First-principles data

* Ga adatom on bare InAs(110): transition-state theory on PBEsol with r2SCAN+rVV10's prefactor (remark: the same calculation in r2SCAN+rVV10 missed its lab check on barriers) site-to-site jump frequency per path along the easiest direction at 25 °C 790000 s⁻¹, site-to-site jump frequency per path along the easiest direction at 100 °C 1.5e+07 s⁻¹, site-to-site jump frequency per path along the easiest direction at 250 °C 4.2e+08 s⁻¹, site-to-site jump frequency per path along the easiest direction at 400 °C 2.7e+09 s⁻¹
* Ag adatom on bare RuAl(110): transition-state theory on rev-vdW-DF2 (remark: the same calculation in r2SCAN+rVV10 missed its lab check on barriers) site-to-site jump frequency per path along the easiest direction at 25 °C 8e+07 s⁻¹, site-to-site jump frequency per path along the easiest direction at 100 °C 5e+08 s⁻¹, site-to-site jump frequency per path along the easiest direction at 250 °C 4e+09 s⁻¹, site-to-site jump frequency per path along the easiest direction at 400 °C 1.3e+10 s⁻¹
* isolated N adatom on Pt(100): transition-state theory on PBEsol with r2SCAN+rVV10's prefactor (remark: the same calculation in r2SCAN+rVV10 missed its lab check on barriers) site-to-site jump frequency per path along the easiest direction at 25 °C 6.1e+07 s⁻¹, site-to-site jump frequency per path along the easiest direction at 100 °C 6.6e+08 s⁻¹, site-to-site jump frequency per path along the easiest direction at 250 °C 1e+10 s⁻¹, site-to-site jump frequency per path along the easiest direction at 400 °C 4.7e+10 s⁻¹
* isolated Ge adatom on Al(100): transition-state theory on r2SCAN+rVV10 (remark: this method missed its lab check on barriers) site-to-site jump frequency per path along the easiest direction at 25 °C 0.0058 s⁻¹, site-to-site jump frequency per path along the easiest direction at 100 °C 5.2 s⁻¹, site-to-site jump frequency per path along the easiest direction at 250 °C 12000 s⁻¹, site-to-site jump frequency per path along the easiest direction at 400 °C 900000 s⁻¹
* a single Mo adatom on Cu(111) with Mo in a quarter of its top layer: transition-state theory on RPBE with PBEsol's prefactor (remark: not checked against measurements; functionals disagree on its spin; the added element's arrangement is assumed) site-to-site jump frequency per path along the easiest direction at 25 °C 0.024 s⁻¹, site-to-site jump frequency per path along the easiest direction at 100 °C 18 s⁻¹, site-to-site jump frequency per path along the easiest direction at 250 °C 34000 s⁻¹, site-to-site jump frequency per path along the easiest direction at 400 °C 2.2e+06 s⁻¹
* a single Zn adatom on monolayer MoTe2: transition-state theory on PBEsol with r2SCAN+rVV10's prefactor (remark: the same calculation in r2SCAN+rVV10 missed its lab check on barriers; only a scale, as the barrier is under 3 kT) site-to-site jump frequency per path along the easiest direction at 25 °C 6.5e+10 s⁻¹, site-to-site jump frequency per path along the easiest direction at 100 °C 1.1e+11 s⁻¹, site-to-site jump frequency per path along the easiest direction at 250 °C 2.1e+11 s⁻¹, site-to-site jump frequency per path along the easiest direction at 400 °C 2.9e+11 s⁻¹
* isolated Pb adatom on Rh(100): transition-state theory on PBEsol with r2SCAN+rVV10's prefactor (remark: the same calculation in r2SCAN+rVV10 missed its lab check on barriers) site-to-site jump frequency per path along the easiest direction at 25 °C 630 s⁻¹, site-to-site jump frequency per path along the easiest direction at 100 °C 49000 s⁻¹, site-to-site jump frequency per path along the easiest direction at 250 °C 7e+06 s⁻¹, site-to-site jump frequency per path along the easiest direction at 400 °C 1.1e+08 s⁻¹
* single Rh adatom on monolayer h-BN: transition-state theory on PBEsol with r2SCAN+rVV10's prefactor (remark: the same calculation in r2SCAN+rVV10 missed its lab check on barriers) site-to-site jump frequency per path along the easiest direction at 25 °C 5.7e+10 s⁻¹
* a single Pb adatom on Os(0001): transition-state theory on r2SCAN+rVV10 (remark: this method missed its lab check on barriers; only a scale, as the barrier is under 3 kT) site-to-site jump frequency per path along the easiest direction at 25 °C 3.7e+10 s⁻¹, site-to-site jump frequency per path along the easiest direction at 100 °C 6.7e+10 s⁻¹, site-to-site jump frequency per path along the easiest direction at 250 °C 1.3e+11 s⁻¹, site-to-site jump frequency per path along the easiest direction at 400 °C 2e+11 s⁻¹
* lone Ag atom adsorbed on Ta(110) with both in-plane lattice constants expanded by 3%: transition-state theory on PBEsol with r2SCAN+rVV10's prefactor (remark: not checked against measurements) site-to-site jump frequency per path along the easiest direction at 25 °C 5.4e+06 s⁻¹, site-to-site jump frequency per path along the easiest direction at 100 °C 6.1e+07 s⁻¹, site-to-site jump frequency per path along the easiest direction at 250 °C 9.7e+08 s⁻¹, site-to-site jump frequency per path along the easiest direction at 400 °C 4.5e+09 s⁻¹
* a single Re adatom on Hf(0001): transition-state theory on PBEsol (remark: the same calculation in r2SCAN+rVV10 missed its lab check on barriers) site-to-site jump frequency per path along the easiest direction at 25 °C 3e+06 s⁻¹, site-to-site jump frequency per path along the easiest direction at 100 °C 4.7e+07 s⁻¹, site-to-site jump frequency per path along the easiest direction at 250 °C 1.1e+09 s⁻¹, site-to-site jump frequency per path along the easiest direction at 400 °C 6e+09 s⁻¹
* a single Si adatom on Re(0001): transition-state theory on RPBE with r2SCAN+rVV10's prefactor (remark: the same calculation in r2SCAN+rVV10 missed its lab check on barriers) site-to-site jump frequency per path along the easiest direction at 25 °C 1.1e+09 s⁻¹, site-to-site jump frequency per path along the easiest direction at 100 °C 5.9e+09 s⁻¹, site-to-site jump frequency per path along the easiest direction at 250 °C 3.8e+10 s⁻¹, site-to-site jump frequency per path along the easiest direction at 400 °C 1.1e+11 s⁻¹